Simulation summary

Calculations on La2GeMoO8 (space group I-4) (+2.4% biaxial strain in the (001) plane, other dimensions held) with r2SCAN+SOC yield a strain energy Es of 14.69 meV per atom and an average in-plane stress (tensile positive) of 6.754 GPa.
With LDA, we obtain for Zr2RuSi2 (space group Immm) a density of electronic states g(E) within roughly 0.2 eV on either side of the Fermi level of 0.583 states/eV per atom.
Calculations on TiAs2O6F2 (space group P-3) with r2SCAN+D3(BJ) yield an average volume per atom of 13.9 Å3/atom.
With LDA, we obtain for Sn2TiS3Se3 (space group P3m1) (remark: without LO-TO splitting) an ω_max(Γ) of 341 cm-1.
With HSE03, we obtain for BaAuInGe2 (space group I-4m2) (on the lattice of BaAuAgGe2) a density of electronic states g(E) within roughly 0.2 eV on either side of the Fermi level of 0.201 states/eV per atom.
Calculations on SrCoF6 (space group R-3m) with GGA-PBEsol (remark: doubtful) yield a Voigt–Reuss–Hill shear modulus of 24.43 GPa, a Hill-averaged Young's modulus of 64.93 GPa, an elastic modulus C11 of 84.17 GPa, an elastic modulus C12 of 50.48 GPa, an elastic modulus C13 of 41.34 GPa and an elastic modulus C33 of 144.9 GPa.
Calculations on Rb2LuInI6 (space group Fm-3m) with PET-MAD-S 1.6 (machine-learned potential) yield an average volume per atom of 47.8 Å3/atom.
Calculations on NaInS2 (space group I-42d) with HSE yield a calculated minimum vertical band gap of 3.092 eV and a directional harmonic mean hole mass ⟨1/mh*⟩⁻¹ of 0.727 m₀.